We ran r2SCAN on Sb_Cu (site 2 of 2) in orthorhombic BaCu3O4 (barium copper oxide) (Cmmm) (substitution level 1/12) (remark: doubtful: the moment doesn't fit the electron count, so bands are partly filled on this k-mesh) and found that its total spin magnetic moment of the cell is 3.653 μB and its largest single-site spin moment (m_max) is 0.569 μB.
We ran HSE06 on rhombohedral Ir3TeS (R3) (remark: doubtful: it includes the strain energy of another functional's geometry) and found that its ΔH_mix relative to Ir3Te2 (R32) and Ir3S2 (R32) is 21.64 meV atom⁻¹.
When tetragonal K2CdGeO4(100) surface (I-4) (thickness t = 8.8 Å) is calculated with r2SCAN, the average nearest-neighbor distance is 2.023 Å, the distance between the top and bottom atomic planes of the slab is 7.537 Å and the minimum nearest-neighbour distance is 1.709 Å.
When Te_Se in trigonal Hf2SnS4Se2 (P-3m1) (substitution level 1/8) is calculated with DD-RSH-CAM, the theoretical largest gap near EF is 0.980 eV and the theoretical gap between the highest occupied and lowest unoccupied levels is 0.980 eV.
When TiTa2Mo (Immm) is calculated with SOGGA11, the DOS within ~0.4 eV of EF is 1.167 states/eV per atom.
When neutral Ti_Bi in tetragonal Ti-Bi compound Ti7Bi (I4/mmm) (32-site supercell) is calculated with LDA, the DOS within ~0.4 eV of EF is 1.448 states/eV per atom.
We ran optB88-vdW on tetragonal Zr-Sn compound Zr2Sn(101) surface (I4/mcm) (thickness t = 4.4 Å) and found that its DOS within ~0.2 eV of EF is 1.305 states/eV per atom.
We ran HSE06 on CrPtNi3 (C2/m) and found that its theoretical energy band gap is 0.00 eV.
We ran PBEsol on a (001) film of Cr-Rh compound Cr2Rh5 (thickness ≈ 10 Å, indexed as {11-23} in the underlying hexagonal cell, Ir substituted for the outermost Rh) and found that its DOS within ~0.2 eV of EF is 1.230 states/eV per atom, its spin polarization ratio near the Fermi energy is 10.08 % and its largest single-site spin moment (m_max) is 2.080 μB.
When P substituting for Se in W2SeTe3 (P-3m1) (1 in 8) is calculated with r2SCAN (remark: doubtful: the moment doesn't fit the electron count, so bands are partly filled on this k-mesh), the total spin magnetic moment of the cell is 0.556 μB and the largest single-site spin moment (m_max) is 0.112 μB.
We ran r²SCAN+D3(BJ) on Na2CdSiSe2S2 (C2) (remark: doubtful: it includes the strain energy of another functional's geometry) and found that its formation enthalpy is -1.03 eV/atom.
When CaTiPbO5 (P-1) is calculated with MACE-MPA-0+D3(BJ) (machine-learned potential), the B0 is 139 GPa.
We ran r²SCAN50 on Na2Li3SbO5 (Cm) (remark: doubtful: it includes the strain energy of another functional's geometry) and found that its ΔH_mix relative to Li5SbO5 (C2/m) and Na5SbO5 (C2/m) is 64.79 meV atom⁻¹.
We ran HSE03 on a sheet of monoclinic Bi3SbGa2Te9 (Cm) (number of layers: 2) and found that its theoretical smallest valence-to-conduction band gap at the same k-point is 0.750 eV.
We ran PBEsol on AlB2-type chromium diboride(10-11) surface (P6/mmm) (thickness t = 7.7 Å) and found that its average nearest-neighbor distance is 1.834 Å, its distance between the top and bottom atomic planes of the slab is 6.338 Å and its minimum nearest-neighbour distance is 1.650 Å.
We ran PBEsol on a neutral Ir vacancy in SrTaIr (P4/nmm) (24-atom cell, from the pure elements) and found that its ΔEf is 4.00 eV.